Calculated properties

PbSn2ZnS4 in Cm, (100) plane strained biaxially by -3%
functional: r2SCAN+SOC
E_strained − E_unstrained: 7.299 meV per atom
average of the two in-plane principal stresses (tension taken as positive): -1.541 GPa

wurtzite aluminum nitride in P6_3mc, -3.6% biaxial strain in (10-10), no Poisson relaxation
functional: PET-OMat-S+D3(BJ) (machine-learned potential)
E_strained − E_unstrained: 42.34 meV per atom
average of the two in-plane principal stresses (tension taken as positive): -19.28 GPa

MgBi2O6 in P42/mnm, +0.5% biaxial strain in the (001) plane
functional: DFT-LDA
E_strained − E_unstrained: 0.430 meV per atom
average of the two in-plane principal stresses (tension taken as positive): 1.059 GPa

MgTl2SiSe4 in I-42m, (001) plane strained biaxially by +2%
functional: PET-OMAD-S (machine-learned potential)
E_strained − E_unstrained: 3.238 meV per atom
average of the two in-plane principal stresses (tension taken as positive): 0.969 GPa

ordered In0.5Ga0.5N in R-3m, (10-10) plane strained biaxially by +0.8%
functional: LAK
E_strained − E_unstrained: 1.278 meV per atom
average of the two in-plane principal stresses (tension taken as positive): 2.452 GPa

CaHOF in R3m, +1.6% biaxial strain in (0001), no Poisson relaxation
functional: WC
E_strained − E_unstrained: 2.835 meV per atom
average of the two in-plane principal stresses (tension taken as positive): 2.152 GPa

hexagonal diamond silicon in P6_3/mmc, applied [1-100]–[0001] shear of +3%
functional: modified Tersoff (force field)
E_strained − E_unstrained: 3.302 meV per atom
tangential stress: 1.746 GPa

InGa2N3 in P3m1, +2.4% biaxial strain in the (0001) plane, other dimensions held
functional: SevenNet-l3i5 (machine-learned potential)
E_strained − E_unstrained: 16.56 meV per atom
average of the two in-plane principal stresses (tension taken as positive): 7.987 GPa

ordered Mg0.5Cd0.25Zn0.25O in R-3m, under uniaxial strain of +3% in the [0001] direction
functional: DFT (PBEsol)
E_strained − E_unstrained: 6.830 meV per atom
uniaxial normal stress (compression negative): 7.467 GPa

In2Al4P3As3 in P3m1, +2% biaxial strain in (0001), no Poisson relaxation
functional: r2SCAN meta-GGA
E_strained − E_unstrained: 10.27 meV per atom
average of the two in-plane principal stresses (tension taken as positive): 3.364 GPa

Pb3CdTe4 in Pmmm, (001) plane strained biaxially by +2%
functional: PET-OMAD-S (machine-learned potential)
E_strained − E_unstrained: 5.624 meV per atom
average of the two in-plane principal stresses (tension taken as positive): 1.373 GPa

RbMgTlF4 in I4mm, +2.4% biaxial strain in (001), no Poisson relaxation
functional: DFT-LDA
E_strained − E_unstrained: 6.248 meV per atom
average of the two in-plane principal stresses (tension taken as positive): 3.097 GPa

w-boron nitride in P6_3mc, applied [1-100]–[11-20] shear of +1.12%
functional: MACE-MPA-0+D3(BJ) (machine-learned potential)
E_strained − E_unstrained: 0.786 meV per atom
tangential stress: 3.914 GPa

Ba3As2P4N8O6 in P-1, +2.4% strain along [001], no Poisson relaxation
functional: r2SCAN meta-GGA
E_strained − E_unstrained: 4.900 meV per atom
uniaxial normal stress (compression negative): 4.641 GPa

Ca4N2ClI in R-3m, +1.2% biaxial strain in the (11-20) plane
functional: r2SCAN meta-GGA
E_strained − E_unstrained: 2.346 meV per atom
average of the two in-plane principal stresses (tension taken as positive): 1.467 GPa

Cs2AgAuTe2 in P-6m2, under uniaxial strain of +1% in the [0001] direction
functional: DFT-LDA
E_strained − E_unstrained: 0.353 meV per atom
uniaxial normal stress (compression negative): 0.340 GPa